DFT results

| crystal | symmetry | system | theory | density of states within about 0.4 eV of the Fermi level [states/eV per atom] |
|---|---|---|---|---|
| Co6Hf2ZrSi6 | C2/m | neutral Co-on-Si antisite (site 1 of 3), 30-atom cell | DFT-r2SCAN | 0.523 |
| tetragonal CuTi2Sb3 | P-4m2 | - | DFT-HSE06 | 0.455 |